Within HISS, CoCu8 (I4/mmm, tetragonal) is found to have a calculated energy gap of 0.0 eV.

ScYAlN3 (P-3m1, trigonal) was studied in MS0, where its conduction-band effective mass equals 0.32 m_0.

Within MS-B86bl, IrCuSn4 (P4/mmm, tetragonal) is found to have an electronic DOS in a window of about ±0.2 eV centered on the Fermi energy of 0.353 states/eV per atom.

Within r2SCAN+D3(BJ), ordered MoS1.25Se0.75 (P3m1, trigonal) is found to have a cell volume per atom of 19 Å³/atom.

Within PBEsol, BaSrBiI (R3m, rhombohedral) is found to have a conduction-band effective mass of 0.40 m_0.

Within MACE-MPA-0 (machine-learned potential), HfTiMoCo (P4mm, tetragonal) is found to have a lowest zone-center optical phonon frequency (negative if imaginary) of 84.27 cm⁻¹.

Ta2Ti3C2N3 (P3m1, trigonal) was studied in AM05, where its magnetic moment equals 0.0 μB per atom.

Within PBEsol, B2Sc3N5 (R3m, rhombohedral) is found to have a calculated direct band gap of 2.219 eV.

Within r2SCAN+rVV10, TlSiTe3 (P-31m, trigonal) is found to have a cell volume per atom of 32 Å³/atom.

Within PBEsol, KAg2YCl6 (R-3, rhombohedral) is found to have a lowest zone-center optical phonon frequency (negative if imaginary) of 31.17 cm⁻¹, an average electronic part of the relative permittivity of 3.014, a n∞ (orientational average) of 1.736 and a signed birefringence (nε − nω) of -0.212.

Within PET-OMAD-S (machine-learned potential), Hg4SeTe3 (I-42m) is found to have a stiffness matrix element C44 of 18.65 GPa, a VRH Poisson's ratio of 0.372, a vL (polycrystal) of 2.714 km s⁻¹, a polycrystalline shear wave velocity of 1.227 km s⁻¹ and a θD from elastic constants of 128.2 K.

Within PBEsol, Na2LiN9 (C2/m, monoclinic) is found to have a calculated energy gap of 3.9 eV.

Within PBEsol, La2AgIn3 (Cm) (remark: without LO-TO splitting) is found to have a highest phonon wavenumber at q = 0 (without LO–TO splitting) of 161 cm⁻¹.

TiSn2S6 (C2/m, monoclinic) was studied in vdW-DF2 (remark: doubtful: the gap is so narrow that the bands may be crossed or inverted), where its calculated energy gap equals 0.1 eV.

CuSc2AsS2 (I-4m2) was studied in PET-OMAD-S (machine-learned potential), where its lowest zone-center optical phonon frequency (negative if imaginary) equals 34.94 cm⁻¹.

Within PBEsol, vanadium diselenide (VSe2) (P42/mnm, tetragonal) is found to have a ρ of 5.919 g/cc, an average distance from each atom to its closest neighbor of 2.403 Å, an a-axis length of 5.971 Å, a cell length c of 3.287 Å and an avg. NN distance at the Se site (3 neighbors) of 2.425 Å.

In2SnBi2 (C2/m, monoclinic) ((100) biaxial strain, ε = -0.5%) was studied in r2SCAN, where its lowest zone-center optical phonon frequency (negative if imaginary) equals 14.86 cm⁻¹.

Within LDA, Mn6InGaC2 (Fm-3m, cubic) (+2% uniaxial deformation along [001]) is found to have an electronic DOS in a window of about ±0.2 eV centered on the Fermi energy of 1.215 states/eV per atom, a spin polarisation in the vicinity of the Fermi level of -38.21 % and a maximum spin magnetic moment on a single atom of 2.508 Bohr magnetons.

Within r2SCAN, ruthenium oxide (RuO2) (P42/mnm, tetragonal) (-2.25% biaxial strain parallel to (001), zero out-of-plane strain) is found to have a lowest zone-center optical phonon frequency (negative if imaginary) of 151.8 cm⁻¹.

Zr2PdBi3 (P-4m2) was studied in HSE06, where its cell volume per atom equals 24 Å³/atom.

Within r2SCAN, MgCd2Hg2Te5 (R3m, rhombohedral) ((0001) biaxial strain, ε = +1%) is found to have an a-axis length of 4.682 Å, a cell length c of 56.07 Å, a ρ of 6.030 g/cc, an average distance from each atom to its closest neighbor of 2.837 Å, a shortest center-to-vertex distance in the Te coordination polyhedron of 2.807 Å and a longest center-to-vertex distance in the Te coordination polyhedron of 2.861 Å.

Within r2SCAN, In2Al3Sb5 (R3m) is found to have a calculated direct band gap of 1.009 eV.

WPt2Ni (I-4m2, tetragonal) was studied in PBEsol, where its formation energy per atom equals -0.2 eV per atom.

Y2ScPt6Pd3 (C2/m, monoclinic) ((010) biaxial strain, ε = +1.5%) was studied in SOGGA11, where its cell volume per atom equals 17 Å³/atom.